clean GaAs(110), surface As atom (bonded to 3 Ga, and to Zr of the adsorbate; 0.1 Å below the adsorbate-free surface's top heavy atom) beside intact adsorbed ZrCp(NMe2)3, coverage 0.74 per nm² by PBEsol ΔSCF on r2SCAN+rVV10 geometries (remark: its lab check passed, but had no case like this) → arsenic 3d5/2 core-electron binding energy shift (ΔCEBE) from the same level in the substrate -0.33 eV